Calculated properties

aqueous cleavage of the Si-Sb bond of SiH2(OH)-SbH2 (a cluster model of antimony-doped silicon) by OH⁻ with N(CH3)4⁺, direct reaction with 1 M pre-associated etchant without forming an adduct, 3 extra explicit solvent waters by ωB97M-V/SMD//B3LYP-D4 (remark: this method missed its lab check) → Gibbs energy of the reactant complex relative to the separated reactants (25 °C) -17.5 kJ/mol, Gibbs energy of the first transition state relative to the separated reactants (Si-O forms, Si-Sb breaks and 2 H transfers, 25 °C) 39.2 kJ/mol, Gibbs energy of the intermediate relative to the separated reactants (with the bond broken and a new group on the center, 25 °C) -56.5 kJ/mol, Gibbs energy of the second transition state relative to the separated reactants (H transfer, 25 °C) -29.5 kJ/mol, Gibbs energy of the product complex relative to the separated reactants (25 °C) -84.7 kJ/mol
H3PO4-aided breaking of the Ge-H bond of GeH3-H by H2O under aqueous conditions, adduct-free direct pathway, 1 M etchant, 3 added explicit waters by LC-ωPBE-D3(BJ)/SMD//B3LYP-D4 (remark: this method missed its lab check) → Gibbs energy of the reactant complex relative to the separated reactants (25 °C) 31.3 kJ/mol, Gibbs energy of the transition state relative to the separated reactants (Ge-O forms, Ge-H breaks and 2 H transfers, 25 °C) 162.8 kJ/mol, Gibbs energy of the product complex relative to the separated reactants (25 °C) 22.5 kJ/mol
aqueous oxidation of the Si-Si bond of SiH(OH)2-SiH3 (a silicon cluster model) by H2O2 with F⁻, 1 mol dm⁻³ preassociated etchant, 3 further water molecules treated explicitly, oxidation in more than one elementary step by LC-ωPBE-D3(BJ)/SMD//B3LYP-D4 (remark: this method missed its lab check) → Gibbs energy of the reactant complex relative to the separated reactants (25 °C) 4.4 kJ/mol, Gibbs energy of the first transition state relative to the separated reactants (Si-O forms and H transfer, 25 °C) 58.9 kJ/mol, Gibbs energy of the intermediate relative to the separated reactants (adduct, 25 °C) 54.0 kJ/mol, Gibbs energy of the second transition state relative to the separated reactants (Si-O forms, Si-Si breaks, O-O breaks and 2 H transfers, 25 °C) 81.6 kJ/mol, Gibbs energy of the product complex relative to the separated reactants (25 °C) -529.3 kJ/mol
the aqueous cleavage of the Ga-N bond of GaCl2(H2O)-NHGa(OH)2(H2O) (a cluster model of GaN) by water, 3 further explicit waters, in pure water, hydrolysis by ωB97M-V/SMD//B3LYP-D4 (remark: this method missed its lab check; includes the metal's uptake of water; the metal may hold too few waters; forms with a further bridge, which can be much lower, were left out) → Gibbs energy of the reactant complex relative to the separated reactants (25 °C) 4.2 kJ/mol, Gibbs energy of the transition state relative to the separated reactants (Ga-N breaks, 25 °C) 51.8 kJ/mol, Gibbs energy of the product complex relative to the separated reactants (25 °C) -20.9 kJ/mol